Q: What does DD-r2SCAN give for an O substitutional on C in 3C-silicon carbide (net spin 0 μB at charge +2 and 1 μB at charge +1)?
A: The transition level above valence band (+2/+1) is 2.13 eV and the transition level below conduction band (+2/+1) is 0.47 eV.

Task: estimate the DD-RSH-CAM + a hydrogenic model with r2SCAN's band mass result for Au at an interstitial site in In4AsP3 (P-43m) (an ordered alloy) (remark: a lower state may be missing; spin-orbit coupling matters here, and is left out; less sure for a partly filled d or f shell; this method missed its lab check).
Answer: transition level above valence band (+1/0) 1.18 eV and transition level below conduction band (+1/0) 0.00 eV

Task: estimate the G₀W₀@r2SCAN + r2SCAN relaxation energies result for an Ag substitutional on Hf in monoclinic hafnia (P21/c) (remark: less sure for a partly filled d or f shell; a charge may not be stable; the host's gap may be too narrow; not converged with the cell's size; not checked against measurements).
Answer: transition level above valence band (+1/0) 0.98 eV

Q: What does HISS give for a substitutional As atom paired with a substitutional As atom in Si (silicon) (net spin 0 μB at charge +2 and 1 μB at charge +1) (remark: the pair isn't bound at some charges; this method missed its lab check)?
A: The transition level above valence band (+2/+1) is 0.75 eV and the transition level below conduction band (+2/+1) is 0.67 eV.